[CCSD(T)//PBE0-D3(BJ)] gas-phase reaction Ru(CO)4(NCMe) → Ru(CO)4 + MeCN, NCMe: acetonitrile: bond dissociation enthalpy at 298 K = 80.2 kJ/mol
[transition-state theory on r2SCAN+rVV10 with RPBE's prefactor] single Mo adatom on the Co(0001) surface whose outermost layer is one-quarter Zn (remark: not checked against measurements; the added element's arrangement is assumed): rate per path of hopping in the easiest direction (25 °C) = 680 s⁻¹, rate per path of hopping in the easiest direction (100 °C) = 78000 s⁻¹, rate per path of hopping in the easiest direction (250 °C) = 1.7e+07 s⁻¹, rate per path of hopping in the easiest direction (400 °C) = 3.5e+08 s⁻¹
[scalar-relativistic r2SCAN] isolated neutral Co–Cs atom pair, lowest electronic state found, classical scattering, repulsive part of the potential, Cs projectile on a stationary Co target, lab-frame energy (remark: not checked against measurements): nuclear stopping cross section (at 326 eV) = 587 eV Å², nuclear stopping cross section (at 977 eV) = 1140 eV Å², nuclear stopping cross section (at 3255 eV) = 2130 eV Å², nuclear stopping cross section (at 9766 eV) = 3390 eV Å²
[r2SCAN+rVV10] wurtzite AlN with 8.33% Mg and 8.33% Hf on the cation sublattice, (0001)-oriented film at +1% biaxial strain, single Al40Mg4Hf4N48 special quasirandom structure (remark: not checked against measurements): lattice constant a = 3.203 Å, lattice constant c = 4.959 Å
[optB88-vdW on rev-vdW-DF2 geometries] surface-hydroxylated alpha-Al2O3(0001) with bridged OH groups at an areal density of 15.3 nm⁻², ordered monolayer of the aminosilane C12H29NSi (O-H* + R-SiMe2(NMe2) → O-SiMe2R* + HNMe2, R = octyl), 2.56 molecules/nm², 2 per cell (remark: this kind of calculation missed its lab check; such changes were mostly too negative): change in work function on coating (the step in the vacuum level, with no band bending) = 0.33 eV
[PBEsol on HSE06 geometries] monoclinic ZrO2 (P21/c), F on O's site next to interstitial H, charge +1, spin 1/2, on the O site with 3 Zr at a mean 2.09 Å, about C1 symmetry, nucleus: Zr with 7 O at 2.08 to 2.25 Å, 3.25 Å from the atom with the most spin (remark: hardly checked against measurements for such a metal; this charge is never the stable one; the orbital term is left out, and may be large; the isotropic part lacks core polarization): axial ⁹¹Zr hyperfine coupling b (A∥ = a + 2b) = -5.16 MHz
[transition-state theory on r2SCAN+rVV10] Si(100)-(2×1), with one Cl on each dimer atom, etch step (*Si)SiCl3 + HCl(g) → *SiH + SiCl4(g) (HCl breaking the last Si-Si back bond; once the site has reacted with 2 HCl), 1.18 nm² cell (remark: this method missed its lab check on barriers; a higher saddle may lie on the way; a lower path may exist; includes the strain of a crowded layer; other bonds change too): log10 of the rate of crossing the barrier in s⁻¹ (from the gas at 1 Torr, per free site, 25 °C) = -22.9, log10 of the rate of crossing the barrier in s⁻¹ (from the gas at 1 Torr, per free site, 250 °C) = -11.9, log10 of the rate of crossing the barrier in s⁻¹ (from the gas at 1 Torr, per free site, 600 °C) = -5.8, log10 of the rate constant of crossing the barrier in s⁻¹ (from the adsorbed state, 25 °C) = -17.0, log10 of the rate constant of crossing the barrier in s⁻¹ (from the adsorbed state, 250 °C) = -5.1
[PBEsol on rescaled r2SCAN geometries] titanium disilicide (Fddd, No. 70), suspended (001)-oriented film, 1.07 nm in thickness,, axes chosen so that a < b < c, 5-atomic-layer slab, ordered nitrogen overlayer on the upper surface, coverage 5.1 atoms nm⁻², 300 K, current in the [100] direction (remark: not checked against measurements): ballistic conductance per width = 5.64 G₀/nm, ballistic conductance per cross-sectional area = 0.412 ×10¹⁵ S/m², ratio to the bulk's ballistic conductance per area = 0.613, ratio to the bulk's conductivity (at the same constant relaxation time) = 0.347
[r2SCAN+rVV10//rev-vdW-DF2] adsorbate reaction HF* + O* ⟶ OH* + F* on the (111) surface of molybdenum (remark: not checked against measurements): reaction energy (each species adsorbed separately) = -0.95 eV
[HSE06 on r2SCAN+rVV10 geometries] isolated slab with 6 metal-atom layers built from bulk P42/nmc Hf0.5Zr0.5O2 in the (100) orientation, indexed with a = 3.6 Å, b = 3.6 Å, c = 5.2 Å, alternating Hf/Zr layers, no adsorbates (remark: not checked against measurements; the film left that phase as it relaxed, and what it became depends on the search; the k-mesh can miss a band edge): ionisation energy (mean of both faces) = 6.71 eV, electron affinity (mean of both faces) = 1.59 eV, theoretical band gap (counting any surface states) = 5.1 eV
[HSE06 on r2SCAN+rVV10 geometries] B3-type ZnO with cation-site occupancies of 25% Na and 25% Ga, zero external stress, random alloy modelled by one Zn24Na12Ga12O48 SQS (remark: not checked against measurements): energy relative to the wurtzite phase = 33.1 meV per formula unit
[rev-vdW-DF2] H atom adsorbed on Rh(111) at an I precoverage of 4.0 nm⁻², simulation cell of 1.01 nm² in the surface plane (remark: this method missed its lab check on clean surfaces): formation energy (against H2(g)) = -0.37 eV, change in adsorption energy from the clean surface (positive if weaker) = 0.15 eV